Calculated properties

OH/H-terminated Si(100)-(2×1) (one of each per dimer, all OH on the same side of the dimer row), reaction O-H* + SiMe3(NMe2) → O-SiMe3* + HNMe2 (SiMe3(NMe2) = (dimethylamino)trimethylsilane), cell footprint 1.18 nm², gas pressure set to 10 Pa by transition-state theory on r2SCAN+rVV10 (remark: this method missed its lab check on sticking probabilities) → log10 of the net rate per site in s⁻¹, ignoring competing reactions (150 °C) -0.8, log10 of the net rate per site in s⁻¹, ignoring competing reactions (250 °C) -1.1, log10 of the net rate per site in s⁻¹, ignoring competing reactions (350 °C) -1.3, log10 of the net rate per site in s⁻¹, ignoring competing reactions (450 °C) -1.5
monoclinic hafnium oxide, H_{i}–H_{i} complex, spin state with total moment 1 μB for defect charge -1 and 0 μB for defect charge -2, metastable form of the defect at charge -2 by r²SCAN (remark: one charge is never the lowest (negative U); the pair isn't bound at some charges; such energies were too low in their lab check) → vertical photoionization energy (electron release from charge -2) 3.75 eV
amorphous Si46N32C26H28 (SiCN:H, [H] = 21 at.%), one NH3 molecule, most stable site in a single supercell, center 1.57 Å from the nearest unperturbed host atom, shortest guest–host distance d(H–H) = 1.62 Å, static by r2SCAN+rVV10 (remark: the glass is a bond-switching model; bonds of the glass change; for the intact gas, which may also react with the glass) → harmonic wavenumber of the guest with the glass held still (7th highest mode) 990 cm-1, harmonic wavenumber of the guest with the glass held still (8th highest mode) 910 cm-1, harmonic wavenumber of the guest with the glass held still (9th highest mode) 630 cm-1, harmonic wavenumber of the guest with the glass held still (10th highest mode) 460 cm-1, harmonic wavenumber of the guest with the glass held still (11th highest mode) 380 cm-1, harmonic wavenumber of the guest with the glass held still (12th highest mode) 250 cm-1
w-Al0.67Sc0.33N:Ga with Ga at 16.7% of cation sites, stress-free, Al24Sc16Ga8N48 SQS supercell, one configuration by DFT-LDA (remark: the same calculation in r2SCAN+rVV10 missed its lab check) → optical permittivity perpendicular to c 5.55, optical permittivity along c 5.84